At the PBEsol level, a (11-20)-oriented CaLa2ZrO6 surface (No. 148) (6.0 Å film) (remark: doubtful: this method may have relaxed the cell to another structure than the given one) shows a VBM depth below vacuum of 5.6 eV.
According to PBEsol, the (100) surface of BaCaTe4 (P4/nbm) (3.4 Å film) has a VBM depth below vacuum of 4.6 eV.
According to PBEsol, a (100)-oriented GaAl4N2P3 surface (No. 119) (7.2 Å film) has a VBM depth below vacuum of 4.7 eV.
According to r2SCAN, a (010)-oriented Ca2ZrSnS6 surface (No. 14) (14.0 Å film) has a VBM depth below vacuum of 6.3 eV.
At the HSE06+D3 level, a sheet of ZrS2I2 (C2/m) (4 layers) shows a VBM depth below vacuum of 6.6 eV.
At the rev-vdW-DF2 level, an atomically thin sheet of ScGeBiTe4 (No. 160) (1 layer) (remark: doubtful) shows a VBM depth below vacuum of 5.9 eV.
At the r2SCAN+D3(BJ) level, an atomically thin sheet of ordered In0.5Ga0.5Se (No. 156) (1 layer) (remark: doubtful) shows a VBM depth below vacuum of 6.1 eV.
According to r2SCAN, a (010)-oriented double perovskite MgLa2PtO6 surface (11.3 Å film) has a VBM depth below vacuum of 5.3 eV.
According to r2SCAN+D3(BJ)-ATM, a (001)-oriented Al2O3 surface (No. 14) (10.1 Å film) has a VBM depth below vacuum of 7.8 eV.
At the HSE06 level, Al substituting for Si in a sheet of SiP (1 in 32) (remark: doubtful) shows a VBM depth below vacuum of 6.3 eV.
According to TASK, the (110) surface of LaPSe (Pnma) (10.3 Å film) has a VBM depth below vacuum of 3.7 eV.
According to PBEsol, the (010) surface of KAuSe (Cmcm) (16.3 Å film) has a VBM depth below vacuum of 4.4 eV.
At the BLYP level, the (100) surface of Ba2YO3F (P4/nmm) (6.5 Å film) shows a VBM depth below vacuum of 2.9 eV.
According to HSE06, Se at the S position (site 3 of 5) in a sheet of Mo3S5Te (1 in 15) (remark: doubtful) has a VBM depth below vacuum of 5.6 eV.
At the r2SCAN+rVV10 level, a (001)-oriented λ-MnO2 surface (8.0 Å film) (remark: not the ground state) shows a VBM depth below vacuum of 6.3 eV.
According to HSE12s, a (110)-oriented YScIn2N4 surface (No. 99) (11.7 Å film) has a VBM depth below vacuum of 4.3 eV.
At the HSE06 level, a (11-20)-oriented Na4BaAs2 surface (No. 166) (12.5 Å film) shows a VBM depth below vacuum of 3.6 eV.
At the TASK level, the (11-20) surface of RbScS2 (R-3m) (11.4 Å film) shows a VBM depth below vacuum of 4.4 eV.
At the PBEsol level, the (001) surface of Li2Cu2TiS4 (I-42m) (22.5 Å film) shows a VBM depth below vacuum of 3.8 eV.
According to HISS, a (100)-oriented Zn2Ge3O8 surface (No. 12) (4.8 Å film) has a VBM depth below vacuum of 8.1 eV.
According to PBEsol, a (001)-oriented Tl2ReCl2Br4 surface (No. 12) (5.9 Å film) (remark: not the ground state) has a VBM depth below vacuum of 5.5 eV.
At the r2SCAN level, the (100) surface of Y2Ge3N4O3 (P-421m) (11.7 Å film) shows a VBM depth below vacuum of 5.5 eV.
According to r2SCAN+D3(BJ)-ATM, a sheet of In2Te3 (C2/m) (2 layers) has a VBM depth below vacuum of 5.1 eV.
According to r2SCAN, the (010) surface of Cu2O3 (Fdd2) (14.9 Å film) has a VBM depth below vacuum of 6.9 eV.
At the PBEsol level, a (110)-oriented KNaPdSe2 surface (No. 36) (14.3 Å film) shows a VBM depth below vacuum of 3.7 eV.
At the PBEsol level, a (010)-oriented K2AgAuS2 surface (No. 12) (9.5 Å film) shows a VBM depth below vacuum of 4.5 eV.
At the rev-vdW-DF2 level, a (001)-oriented ordered Rb0.8K0.2F surface (No. 87) (11.1 Å film) shows a VBM depth below vacuum of 5.9 eV.
According to HISS+SOC, a (100)-oriented Mg2ZnSSe2 surface (No. 36) (6.2 Å film) has a VBM depth below vacuum of 6.7 eV.
According to r2SCAN, a (100)-oriented orthorhombic AgInSe2 surface (11.0 Å film) has a VBM depth below vacuum of 5.8 eV.
According to vdW-DF-cx, a sheet of PtTeCl2 (P-1) (4 layers) has a VBM depth below vacuum of 6.8 eV.
According to LDA, the (10-10) surface of ScAgSe2 (P-3m1) (16.7 Å film) has a VBM depth below vacuum of 5.6 eV.
According to vdW-DF, the (010) surface of AuAgBiSe3 (P21/m) (8.2 Å film) has a VBM depth below vacuum of 5.0 eV.